additional zinc atom in the amorphous ZrO2 matrix, averaged over the lowest-energy site in each cell
functional: DFT-r2SCAN
remark: not checked against measurements; a learned potential made the glass; charge or spin leaves the guest in some cells; a charge between them is left out, as it didn't stay on the guest
(2+/0) defect level above the top of the valence band: 3.38 eV

Zn2SiO4 in the amorphous state, reaction Si-O + HF → Si-F + H-O of one molecule with one Si-O bond, local environment of one typical 1.65 Å bond: 4 O around the attacked Si, 1 Si and 2 Zn around the leaving O, whose remaining bonds make 117° and 134° with that bond
functional: rev-vdW-DF2 on r2SCAN+rVV10 geometries
remark: barely checked against measurements; a learned potential made the glass; other bonds change too; probably about 0.2 eV too low, to judge by coupled cluster on molecules; the search is unsure in glasses with a metal; the highest of 3 saddles
reaction barrier measured from the free molecule and the empty glass: 0.90 eV

amorphous Si3N4 with 4.3×10¹⁴ cm⁻² NH2 and 4.3×10¹⁴ cm⁻² NH, reaction [C2F3O2]* + HfCp(NMe2)3 → NMe2* + [C2F3O2]Hf(C5H5)(NMe2)2 (HfCp(NMe2)3 = (cyclopentadienyl)tris(dimethylamido)hafnium) at a full inhibitor layer of CF3COOH (bound by CF3COOH + NH2* → C2O2F3* + NH3; 3.4 per nm²), lateral cell area: 1.16 nm²
functional: r2SCAN+rVV10
remark: not checked against measurements; its edge-sharing tetrahedra may be unusually reactive; one patch of a glass that a learned potential made; the slab has a lower form
ΔE_rxn (separated reactants → adsorbed products): -1.39 eV
ΔEr for non-interacting reactants going to non-interacting products: -0.86 eV

surface reaction CH3CH(CH3)OH_ads → CH3CH(CH3)O_ads + H_ads on single-crystal Cu(111)
functional: r2SCAN+rVV10//rev-vdW-DF2
remark: not checked against measurements
ΔEr (each adsorbed species calculated separately): -0.41 eV

ZB gallium(III) arsenide, aluminum in an interstitial position (Al_i), defect charge +1, carrier-phonon scattering not included
functional: PBEsol (partly with r2SCAN force constants) + T-matrix and Boltzmann transport
remark: the same calculation in r2SCAN missed its lab check on dopants that give free carriers; the defect's scattering is probably a little low
κL at 300 K with 1 × 10¹⁷ defects/cm³: 35.9 W/m·K
phonon thermal conductivity at 300 K and a defect density of 1 × 10¹⁸ cm⁻³: 35.5 W/m·K
phonon thermal conductivity at 300 K and a defect density of 1 × 10¹⁹ cm⁻³: 32.1 W/m·K
lattice heat conductivity for 1 × 10²⁰ defects per cubic centimetre at 300 K: 21.0 W/m·K
lattice thermal conductivity at 300 K for a defect concentration of 1 × 10²¹ cm⁻³: 9.52 W/m·K

RuAl (ruthenium monoaluminide) (space group Pm-3m, No. 221), zirconium-on-ruthenium substitution (Zr_Ru)
functional: DFT-r2SCAN
remark: not checked against measurements; may not be converged with the cell's size
formation energy relative to the most stable Zr site in the extreme Ru-rich limit, where a native defect has zero formation energy: 2.30 eV
formation energy relative to the most stable Zr site in the extreme Al-rich limit, where a native defect has zero formation energy: 0.40 eV
ΔEf relative to the most stable Zr site (midpoint chemical potentials): 1.35 eV

intermediate in the aqueous cleavage of the Si-N bond of Si(NH2)2(OH)-NHSiH3 (a cluster model of silicon nitride) by OH⁻, 1 further explicit water, etchant at 1 mol/L, associative path; at this point: adduct
functional: B3LYP-D4/C-PCM
r(Si–N_leaving): 1.761 Å

amorphous In-Ga oxide (In:Ga = 1:5), O atom (bonded to 4 Ga; to 3 Ga without the defect; 4.00 Å from the defect) at an O vacancy holding one H (charge -1; as H on metal; the missing O was bonded to 3 Ga; nearest metals Ga at 1.6 Å, In at 1.8 Å, Ga at 2.1 Å, Ga at 3.1 Å and Ga at 3.4 Å)
functional: LAK on r2SCAN geometries
remark: such values missed their lab check; a learned potential made the glass; metals trap two of the electrons, and in HSE06 such forms are almost never as stable as charge +1; the sign means little, as η is near 1
C_Q(¹⁷O): -1.46 MHz

gaseous OsBr⁺, quintet, cation of: osmium monobromide
functional: ωB97X-D3(BJ)
Hirshfeld charge on Os: 0.82 e
Hirshfeld charge on Br: 0.18 e
Os Hirshfeld spin population: 3.58
Br Hirshfeld spin population: 0.42

two-atom system of uncharged Rh and Hf in free space, lowest electronic state found, relative to the separated-atom limit
functional: scalar-relativistic PBE0
remark: not checked against measurements
interatomic potential at 0.8 Å: 620.0 eV
interatomic potential at 0.9 Å: 362.0 eV
interatomic potential at 1 Å: 213.9 eV

InGaZnO4 in the amorphous state, O atom (bonded to 3 Ga; 3.28 Å from the defect) at interstitial H (charge -1; as a hydroxyl; nearest metals In at 2.6 Å, Zn at 2.6 Å, Ga at 2.7 Å, Ga at 2.8 Å and In at 3.0 Å)
functional: DFT-r2SCAN
remark: such values missed their lab check; a learned potential made the glass; metals trap two of the electrons, and in HSE06 such forms are almost never as stable as charge +1; includes a lasting rearrangement of the glass
C_Q(¹⁷O): 4.24 MHz
η (EFG): 0.46

bare Ag(111) surface, ordered monolayer of the phosphonic acid C12H27O3P (R-PO(OH)2 → RPO3H* + ½ H2, R = dodecyl), 3.97 molecules/nm², 2 per cell
functional: rev-vdW-DF2
count of tail torsion angles in the gauche state: 0 per cell
average number of bonds between adsorbate and surface, Nb: 3 per molecule
average O–Ag bond length (molecule–surface): 2.41 Å

unpassivated, adsorbate-free Si(001) surface, 2×1, reaction SiH4(g) → SiH3* + H* (dissociative adsorption; SiH3 goes to the Ge atom and H to the Si atom) at neighbouring atoms of two dimers in one row (bare Si and bare Ge), 2.36 nm² slab cell
functional: transition-state theory on r2SCAN+rVV10
remark: this method missed its lab check on barriers; a state with two lone dangling bonds may have a lower, spin-polarized form
log10 of the rate constant in s⁻¹ from the adsorbed state at 800 °C: 10.1
log10 of the rate constant in s⁻¹ from the adsorbed state at 1000 °C: 10.5

free sheet of graphene, one impact of a neutral 35 eV Ar atom, normal incidence, aimed 0.1 Å from the center of the widest gap in the top layer, impact parameters 1.32 and 1.36 Å to two top-layer C atoms, slab temperature 0 K, depth measured from the topmost host atom (negative above it)
functional: r2SCAN molecular dynamics
remark: one trajectory, not a mean
Ek(projectile) at t = 1 fs: 35.02 eV
Ek(projectile) at t = 6 fs: 34.55 eV
Ek(projectile) at t = 11.1 fs: 31.17 eV
Ek(projectile) at t = 16.8 fs: 18.79 eV
Ek(projectile) at t = 19.7 fs: 11.60 eV
Ek(projectile) at t = 31.8 fs: 0.08 eV

reaction NO* → N* + O* on Sc/Si-terminated ScSi(010) (axes c < a < b)
functional: r2SCAN+rVV10//rev-vdW-DF2
remark: the same calculation in rev-vdW-DF2 missed its lab check
barrier height from the adsorbed reactant to the transition state: 0.01 eV

Ga2O3 in the amorphous state, O atom (bonded to 4 Ga; 3.17 Å from the defect) at an O vacancy (charge 0; the missing O was bonded to 3 Ga; nearest metals Ga at 1.5 Å, Ga at 1.7 Å, Ga at 2.0 Å, Ga at 2.8 Å and Ga at 3.1 Å)
functional: DFT-r2SCAN
remark: such values missed their lab check; a learned potential made the glass; the sign means little, as η is near 1
C_Q(¹⁷O): 2.02 MHz
η (EFG): 0.94

surface reaction Mo(CH2CHCHCH2)_ads → Mo(CH2CHCCH2)_ads + H_ads on single-crystal Mo(110)
functional: harmonic transition-state theory on RPBE//rev-vdW-DF2
remark: a bond is so stretched that an adsorbate may be little more than its pieces
log10 of the reverse rate constant in s⁻¹ at 300 °C, per site at unit coverages: 4.8

clean m-HfO2(001), etch step *Hf + *OH + HF(g) → *Hf-F + H2O(g) (HF turning OH into H2O; once the site has reacted with 1 HF), lateral cell area of 1.06 nm²
functional: rev-vdW-DF2//r2SCAN+rVV10
remark: not checked against measurements; a better way to the gas may need less; the surface is metastable, as it has a lower form
E_des of the gaseous product: 1.70 eV

clean Co(0001) surface, reaction Ru(tmm)(CO)3 → C7H5O3Ru* + H* (by C-H scission; Ru(tmm)(CO)3 = tricarbonyl(trimethylenemethane)ruthenium), 0.84 nm² supercell, gas pressure 10 Pa
functional: transition-state theory on r2SCAN+rVV10
remark: this method missed its lab check on sticking probabilities; with estimated vibrations
lg(k_rev/s⁻¹), T = 250 °C: 9.6
log10 of the probability of reaction per gas-surface collision at 250 °C: 0.0

the reaction Ti(N(CH3)2)Cl* → TiCl* + N(CH3)2* on Al-terminated Al3Ti(110)
functional: optB88-vdW//rev-vdW-DF2
remark: this method puts whole depositions too far uphill; the program warned about an electronic state
ΔEr (each adsorbed species calculated separately): 0.43 eV

diamond cubic Si (space group Fd-3m), S on Si's site next to a vacancy of Si, charge +1, spin 1/2, about Cs symmetry, nucleus: Si with 3 Si at 2.34 Å, with the most spin
functional: DFT-HSE06
remark: the isotropic part lacks core polarization
A_iso(²⁹Si): -301 MHz
²⁹Si dipolar hyperfine coupling T (A∥ = a_iso + 2T): -57.1 MHz

α-quartz silicon dioxide (space group P3221, No. 154), vacancy–hydrogen defect pair (V_O–H_i), charge +1, C1 symmetry, local vibrational mode: the 2nd highest of 2 found about its light atoms, a bend or wag of H across its bond to Si, in a phonon gap
functional: DFT-r2SCAN
remark: its lab check passed, but had no case like this; further local modes may be missing; may lie within the host's longitudinal optical band
ν_harm: 895 cm^-1
ω_harm (²⁸Si → ³⁰Si at one Si 1.47 Å from defect H): 888 cm^-1

amorphous GaZnO_x (Ga/Zn = 1/5), O atom (bonded to 1 Ga and 2 Zn; 3.85 Å from the defect) at interstitial H (charge +1; as a hydroxyl; nearest metals Ga at 2.3 Å, Zn at 2.6 Å, Ga at 2.7 Å, Zn at 2.9 Å and Zn at 3.1 Å)
functional: LAK on r2SCAN geometries
remark: such values missed their lab check; a learned potential made the glass
C_Q(¹⁷O): 5.19 MHz

rutile TiO2 (space group P42/mnm), Ag on Ti's site, net spin 1 μB at charge 0 and 0 μB at charge -1, in a metastable form at charge 0
functional: DFT-r2SCAN
remark: the spin is unsure; depends on the cell's size; such values missed their lab check
emission FWHM at 0 K for electron capture in charge state 0: 0.51 eV